Computed values

clean Cu₂O(111), ordered monolayer of the alcohol C12H26O (R-OH → RO* + H*, R = dodecyl, H* on a surface anion), coverage 3.23 molecules nm⁻², 1 per surface cell by rev-vdW-DF2 (remark: this kind of calculation missed its lab check; such tilts were far too large; a non-stoichiometric surface may be more stable; protons moved, so the layer isn't quite the equation's product; includes a rearrangement of the surface) => off-normal tilt of the molecular chains 52 deg
(111) face of bare copper, ordered monolayer of the thiol C6HF5S (R-SH → RS* + ½ H2, R = pentafluorophenyl), coverage 3.04 molecules nm⁻², 1 per surface cell by rev-vdW-DF2 (remark: this kind of calculation missed its lab check; without the metal adatoms that real thiolates bind; such tilts were far too large) => off-normal tilt of the molecular chains 47 deg
(0001) face of bare ruthenium, ordered monolayer of the phosphonic acid C12H24F3O3P (R-PO(OH)2 → RPO3H* + ½ H2, R = 12,12,12-trifluorododecyl), coverage 3.17 molecules nm⁻², 1 per surface cell by rev-vdW-DF2 (remark: this kind of calculation missed its lab check; such tilts were far too large) => off-normal tilt of the molecular chains 53 deg
(110) face of bare molybdenum, ordered monolayer of the carboxylic acid C13H23F3O2 (R-COOH → RCOO* + ½ H2, R = 12,12,12-trifluorododecyl), coverage 4.77 molecules nm⁻², 1 per surface cell by rev-vdW-DF2 (remark: this kind of calculation missed its lab check; such tilts were far too large; a carboxylate has bent over, and binds through its carbon too) => off-normal tilt of the molecular chains 34 deg
bare (1̄11) surface of the monoclinic polymorph of HfO₂, ordered monolayer of the carboxylic acid C13H26O2 (R-COOH → RCOO* + H*, R = dodecyl, H* on a surface anion), coverage 2.29 molecules nm⁻², 1 per surface cell by rev-vdW-DF2 (remark: this kind of calculation missed its lab check; such tilts were far too large) => off-normal tilt of the molecular chains 67 deg
(0001) face of bare cobalt, ordered monolayer of the phosphonic acid C4H11O3P (R-PO(OH)2 → RPO3* + H2, R = butyl), coverage 4.76 molecules nm⁻², 1 per surface cell by rev-vdW-DF2 (remark: this kind of calculation missed its lab check; such tilts were far too large) => off-normal tilt of the molecular chains 41 deg
adsorbate-free α-Al₂O₃(0001), ordered monolayer of the sulfonic acid C12H26O3S (R-SO3H → RSO3* + H*, R = dodecyl, H* on a surface anion), coverage 2.56 molecules nm⁻², 1 per surface cell by rev-vdW-DF2 (remark: this kind of calculation missed its lab check; such tilts were far too large) => off-normal tilt of the molecular chains 63 deg
(110) face of bare tungsten, ordered monolayer of the thiol C12H23F3S (R-SH → RS* + ½ H2, R = 12,12,12-trifluorododecyl), coverage 4.72 molecules nm⁻², 1 per surface cell by rev-vdW-DF2 (remark: this kind of calculation missed its lab check; such tilts were far too large) => off-normal tilt of the molecular chains 34 deg
(110) face of bare tantalum, ordered monolayer of the phosphonic acid C12H27O3P (R-PO(OH)2 → RPO3H* + ½ H2, R = dodecyl), coverage 4.35 molecules nm⁻², 1 per surface cell by rev-vdW-DF2 (remark: this kind of calculation missed its lab check; such tilts were far too large) => off-normal tilt of the molecular chains 39 deg
clean TiN(100), ordered monolayer of the carboxylic acid C13H26O2 (R-COOH → RCOO* + ½ H2, R = dodecyl), coverage 3.74 molecules nm⁻², 1 per surface cell by rev-vdW-DF2 (remark: this kind of calculation missed its lab check; such tilts were far too large) => off-normal tilt of the molecular chains 48 deg
(111) face of bare gold, ordered monolayer of the alkyne C10H18 (R-C≡CH → RCC* + ½ H2, R = octyl), coverage 4.58 molecules nm⁻², 1 per surface cell by rev-vdW-DF2 (remark: this kind of calculation missed its lab check; such tilts were far too large; without the herringbone reconstruction) => off-normal tilt of the molecular chains 40 deg
bare anatase TiO2(101), ordered monolayer of the carboxylic acid C9H18O2 (R-COOH → RCOO* + H*, R = octyl, H* on a surface anion), 2.58 molecules per nm², 1 per cell by rev-vdW-DF2 (remark: this kind of calculation missed its lab check; such tilts were far too large) => off-normal tilt of the molecular chains 64 deg